DFT results

alpha-quartz GeO2 (P3121), N on O's site, charge 0, spin 1/2, about C1 symmetry, nucleus: O with 2 Ge at 1.74 Å, 2.96 Å from the atom with the most spin | r2SCAN on HSE06 geometries | quadrupole coupling eQVzz/h of ¹⁷O: -7.39 MHz | net spin on the atom (in its Voronoi cell): 0.008 electrons
adsorbate-free Cu(111) surface, ordered monolayer of the sulfonic acid C18H38O3S (R-SO3H → RSO3* + ½ H2, R = octadecyl), packing density 5.21 molecules/nm², 2 per supercell | BEEF-vdW on rev-vdW-DF2 geometries (remark: this kind of calculation missed its lab check; such changes were mostly too negative) | change in work function on coating: -0.37 eV
IGZO (P2/m, monoclinic), complex of a fluorine interstitial defect and a substitutional silicon impurity at the gallium site (F_{i}–Si_{Ga}), Ga and Zn ordered in rows, charge +1, spin 1/2, about C1 symmetry, nucleus: In with 6 O at 2.15 to 2.25 Å, 4.93 Å from the atom with the most spin | PBEsol on HSE06 geometries (remark: a lower, rearranged state exists) | quadrupole coupling eQVzz/h of ¹¹⁵In: 189 MHz | net spin on the atom (in its Voronoi cell): -0.001 electrons
alpha-Al2O3 (R-3c), interstitial W | DD-RSH-CAM (remark: a lower state may be missing; this method missed its lab check) | highest stable charge: 6 e | lowest stable charge: -2 e
hydroxylated m-HfO2(-111) with terminal and bridging OH coverages of 2.3 and 2.3 nm⁻², Cl atom (bonded to Hf of the surface; accepting an H bond from O) of reacted Si2Cl6 (split into Cl5Si2 (on Hf and O) and Cl (on Hf)), coverage 0.76 × 10¹⁴ cm⁻² | r2SCAN+rVV10 (remark: other products may be lower) | bond length Cl-Hf (to the surface): 2.48 Å | hydrogen-bond length from H to its acceptor (accepted from O): 2.44 Å | height above the adsorbate-free surface's top heavy atom: 0.7 Å
4H-silicon carbide, tungsten interstitial defect (W_{i}), 4H structure with 1e20 cm⁻³ charge-neutral defects | HSE06 (partly with r2SCAN force constants) + T-matrix and Boltzmann transport (remark: the same calculation in r2SCAN missed its lab check; from a small supercell, whose images affect the defect strongly) | mean phonon-defect scattering rate (2 THz): 4.3 ns⁻¹ | mean phonon-defect scattering rate (3 THz): 36 ns⁻¹ | mean phonon-defect scattering rate (4 THz): 300 ns⁻¹ | mean phonon-defect scattering rate (6 THz): 350 ns⁻¹ | mean phonon-defect scattering rate (8 THz): 190 ns⁻¹ | mean phonon-defect scattering rate (12 THz): 200 ns⁻¹
amorphous In-Ga-Zn oxide (In:Ga:Zn = 3:1:2), O atom (neighbours Ga at 1.90 Å (which has 5 O), Zn at 1.91 Å (5 O), In at 2.08 Å (5 O); 2.57 Å from the defect) at an O vacancy (charge +2; the missing O was bonded to 3 In and 1 Zn; nearest metals In at 2.4 Å, In at 2.5 Å, In at 2.6 Å, Zn at 2.8 Å and In at 3.5 Å), 1 eV broadening, energy scale calibrated to ZnO's measured peak | LAK with a full core hole on r2SCAN geometries (remark: such values missed their lab check; a learned potential made the glass) | onset of the O K-edge absorption (where the cross-section reaches 0.25 Mb): 531.49 eV | centroid of the O K-edge absorption (over 528 to 548 eV): 538.57 eV | peak energy of the O K-edge absorption (1st of 3 peaks): 533.8 eV | peak energy of the O K-edge absorption (2nd of 3 peaks): 541.9 eV | peak energy of the O K-edge absorption (3rd of 3 peaks): 544.1 eV
dissociation of adsorbed WO2Cl2 into WO2Cl* and Cl* on Si-terminated t-WSi2(112) (tetragonal) | harmonic transition-state theory on rev-vdW-DF2 (remark: this method missed its lab check on barriers; it probably has a faster way to split) | log10 of the forward rate constant in s⁻¹ (200 °C): 4.9 | log10 of the forward rate constant in s⁻¹ (300 °C): 6.3 | log10 of the forward rate constant in s⁻¹ (400 °C): 7.3 | log10 of the backward rate constant in s⁻¹ (300 °C, per site at unit coverages): -1.6 | log10 of the reaction probability per collision from the gas (300 °C): 0.0
bare W(110), AlCl3 adsorbed on a full inhibitor layer of (dimethylamino)trimethylsilane (bound by SiMe3(NMe2) → SiC5H14N* + ½ H2; 2.0 per nm²), less one molecule per cell,, 1.48 nm² cell | optB88-vdW//r2SCAN+rVV10 (remark: not checked against measurements) | molecular adsorption energy (negative if bound): -2.90 eV
Ir(111) surface with a 1/4 ML (2×2) oxygen overlayer in fcc hollow sites, Mo atom (in C5MoO5; bonded to 3 C and 2 O, and to 3 Ir of the surface) of reacted Mo(CO)6 (split into C5MoO5 (on Ir and O) and CO (on Ir)), coverage 0.98 × 10¹⁴ cm⁻² | r2SCAN+rVV10 (remark: other products may be lower) | shortest bond length Mo-C: 2.00 Å | longest bond length Mo-C: 2.08 Å | shortest bond length Mo-O: 2.11 Å | longest bond length Mo-O: 2.24 Å | shortest bond length Mo-Ir (to the surface): 2.72 Å | longest bond length Mo-Ir (to the surface): 2.84 Å
SiO2 on Si(110), Si atom (bonded to 3 O at 1.62 to 1.64 Å and 1 Si at 2.41 Å; 1.2 Å from the defect's centre; 4.0 Å into the amorphous SiO2 from the interface) at an O vacancy (charge 0; 3.4 Å into the amorphous SiO2 from the interface) in a stack | HSE06 ΔSCF (remark: atoms' shifts narrowly missed their lab check; one small model of the interface; the frozen core made Si's shifts 12% too large in test molecules) | core-level Si 2p binding-energy shift (relative to the same atom without the defect): -0.63 eV
gas-phase DEA reaction TaCl5(PH3) + e⁻ → TaCl4(PH3)⁻ + Cl | B2GP-PLYP-D3(BJ)//ωB97X-D3(BJ) (remark: not checked against measurements) | thermochemical threshold energy at 0 K: 1.92 eV